Computed values

Task: estimate the r²SCAN result for Ti2MoAl2 (Amm2).
Answer: heat of formation -0.3 eV/atom

Q: What does r²SCAN give for hexagonal TiZrWN3 (P-6, hexagonal) (on the lattice of TiNbWN3)?
A: The phonon resistivity ρ_ph perpendicular to c at T = 300 K is 31.05 micro-ohm cm, the ρ_ph(300 K) along c is 41.19 micro-ohm cm, the electron-phonon coupling strength λ is 0.398 and the electron mean free path at 300 K is 4.933 nm.

Q: What does PET-OMAD-S (machine-learned potential) give for Ba2Cu2STe2 (C2/m)?
A: The G_H is 15.69 GPa, the E_Hill is 41.91 GPa, the frequency of the highest optical mode at Γ in the computed cell is 268.3 cm⁻¹, the ν (Hill average) is 0.336, the longitudinal acoustic velocity (polycrystalline average) is 3.218 km s⁻¹ and the transverse wave speed c_T in a polycrystalline solid is 1.601 km s⁻¹.

Task: estimate the HSE result for monoclinic BeZn2SeTeS (Cm, monoclinic).
Answer: average distance from Te to its 4 nearest neighbors 2.561 Å and average distance from S to its 4 nearest neighbors 2.320 Å

Q: What does GGA-PBEsol give for tetragonal BeAg2TiS4 (I-42m, tetragonal)?
A: The min. optical phonon freq. at Γ (imag. as negative) is 46.67 cm⁻¹.

Q: What does HISS give for L12-ordered Au3Cu?
A: The min. optical phonon freq. at Γ (imag. as negative) is 88.88 cm⁻¹.

Task: estimate the MACE-MPA-0 (machine-learned potential) result for monoclinic Zr6ScGa2C3 (C2/m, monoclinic).
Answer: heat of formation -0.6 eV/atom

Task: estimate the GGA-PBEsol result for cubic LiMgPdSn (F-43m, cubic).
Answer: electronic DOS in a window of about ±0.2 eV centered on the Fermi energy 0.268 states/eV per atom, avg. Fermi velocity v_F 9.809 10⁵ m/s, isotropically averaged Drude plasma energy 6.447 eV and direction-averaged ρλ 11.90 10⁻¹⁶ Ω m²

Q: What does GGA-PBEsol give for tetragonal InAl2N3 (I-4m2, tetragonal) (-3% uniaxial strain along [110])?
A: The E_strained − E_unstrained is 4.748 meV per atom and the uniaxial normal stress (compression negative) is -3.937 GPa.

Task: estimate the r2SCAN+SOC result for NaTlI2 (R3m).
Answer: mean atomic volume 39 Å³ per atom

Q: What does r²SCAN give for orthorhombic Sn2Ge5C (Cmm2, orthorhombic) (-0.8% biaxial strain in the (100) plane)?
A: The unit-cell parameter a is 7.944 Å, the b-axis length is 7.935 Å, the c-axis length is 5.622 Å, the density ρ is 5.740 g/cc, the nearest-neighbor distance averaged over all atoms is 2.290 Å and the distance from germanium to the closest atom in its first coordination shell is 2.130 Å.

Q: What does GGA-PBEsol give for Li2GeSe2Te (Imm2)?
A: The mean atomic volume is 25 Å³ per atom.